Computed values

Compound & Space group & Theory & Result \\
\hline
GaBP$_2$ & P3m1 & PBEsol & lowest optical phonon frequency at Γ (imaginary shown as negative) 67.44 cm-1 \\
CaIrRuGe$_2$ (calcium iridium ruthenium germanide) & I-4m2 & RPA@r2SCAN & formation energy from the elements -0.58 eV atom⁻¹ \\